Computed values

Calculations on a Si atom (bonded to H and 3 C) of intact adsorbed SiHMe3 on bare Ge(100) slab with p(2×2) dimer buckling (coverage 0.78 per nm²) with r²SCAN ΔSCF on r²SCAN+rVV10 geometries (remark: its lab check passed, but had no case like this) yield a core-level Si 2p3/2 binding energy (from the vacuum level of the adsorbate-free surface, calibrated to one measured line) of 105.58 eV.

Calculations on a surface Si atom (bonded to 4 Ni and Si, and to Ta of the adsorbate; 0.1 Å above the adsorbate-free surface's top heavy atom) beside reacted TaF5 (split into F4Ta (on Si) and F (on Si)) on clean NiSi(010) (Pnma setting, b the shortest axis) (coverage 0.89 per nm²) with PBEsol ΔSCF on r²SCAN+rVV10 geometries (remark: its lab check passed, but had no case like this; the thin slab distorts; the surface is metastable, as it has a lower form; other products may be lower) yield a core-level Si 2p3/2 binding energy (from the Fermi level, calibrated to one measured line) of 99.11 eV and a core-level Si 2p3/2 binding-energy shift (relative to the substrate's own line) of -0.66 eV.

With r²SCAN ΔSCF on r²SCAN+rVV10 geometries, we obtain for a Si atom (in ClH2Si; bonded to 2 H and Cl, and to N of the surface) of the adsorbed product of the step N-H* + SiH2Cl2 → N-SiH2Cl* + HCl on (NH2 + H)/Si(100)-(2×1) (one pair per dimer, all NH2 on one side of the row) (coverage 0.85 per nm²) (remark: its lab check passed, but had no case like this; the product may have lower forms) a core-level Si 2p3/2 binding energy (from the vacuum level of the adsorbate-free surface, calibrated to one measured line) of 105.98 eV, a core-level Si 2p3/2 binding-energy shift (relative to the substrate's own line) of 2.73 eV, an initial-state part of the Si 2p3/2 shift (relative to the substrate's own line) of 1.04 eV and a final-state (screening) part of the Si 2p3/2 shift (relative to the substrate's own line) of 1.69 eV.

Calculations on a Si atom (in a molecule with no bond to the surface; bonded to 2 N and 2 C) of intact adsorbed SiMe2(NMe2)2 on Ru(0001) fully covered with fcc-site H (coverage 0.99 per nm²) with RPBE ΔSCF on r²SCAN+rVV10 geometries (remark: its lab check passed, but had no case like this; at best metastable, as a reacted form is lower; the hole is probably overscreened in this small cell) yield a core-level Si 2p3/2 binding energy (from the Fermi level, calibrated to one measured line) of 100.71 eV.

Calculations on a Si atom (bonded to H and 3 N) of intact adsorbed SiH(NMe2)3 on monoclinic HfO2(-111) fluorinated to 18.3 F atoms/nm² (coverage 0.76 per nm²) with HSE06 ΔSCF on r²SCAN+rVV10 geometries (remark: its lab check passed, but had no case like this; the surface is metastable, as it has a lower form; a bond of the surface opens) yield a core-level Si 2p3/2 binding energy (from the vacuum level of the adsorbate-free surface, calibrated to one measured line) of 109.30 eV.

Calculations on a surface Si atom (bonded to 3 N, and to C of the adsorbate; 0.4 Å above the adsorbate-free surface's top heavy atom) beside intact adsorbed acetic acid on bare β-Si3N4(10-10) (coverage 0.76 per nm²) with HSE06 ΔSCF on r²SCAN+rVV10 geometries (remark: its lab check passed, but had no case like this; at best metastable, as a reacted form is lower; a bond of the surface opens) yield a core-level Si 2p3/2 binding energy (from the vacuum level of the adsorbate-free surface, calibrated to one measured line) of 107.12 eV and a core-level Si 2p3/2 binding-energy shift (relative to the substrate's own line) of -0.31 eV.

With r²SCAN ΔSCF on r²SCAN+rVV10 geometries, we obtain for a surface Si atom (bonded to Si and 2 Ge, and to F of the adsorbate; 0.5 Å below the adsorbate-free surface's top heavy atom) beside reacted F2 (split into 2 × F (on Si)) on clean p(2×2)-reconstructed Si0.5Ge0.5(100) surface with asymmetric dimers (coverage 0.82 per nm²) (remark: one random arrangement of the alloy; other products may be lower) a core-level Si 2p3/2 binding energy (from the vacuum level of the adsorbate-free surface, calibrated to one measured line) of 105.30 eV, a core-level Si 2p3/2 binding-energy shift (relative to the substrate's own line) of 1.09 eV, an initial-state part of the Si 2p3/2 shift (relative to the substrate's own line) of 0.78 eV and a final-state (screening) part of the Si 2p3/2 shift (relative to the substrate's own line) of 0.31 eV.

With r²SCAN ΔSCF on r²SCAN+rVV10 geometries, we obtain for a Si atom (in C3H9Si; bonded to 3 C, and to 3 Co of the surface) of the adsorbed product of the step SiHMe3 → SiMe3* + H* on Co(0001) (clean surface) (coverage 1.19 per nm²) (remark: its lab check passed, but had no case like this; the product may have lower forms) a core-level Si 2p3/2 binding energy (from the Fermi level, calibrated to one measured line) of 99.44 eV.